Simulation summary

| Formula | System | Theory | Zero point energy (ZPE) [eV] |
|---|---|---|---|
| gaseous VHEt3⁻ | triplet, anion of: triethylhydridovanadium | ωB97X-D3(BJ) | 5.293 |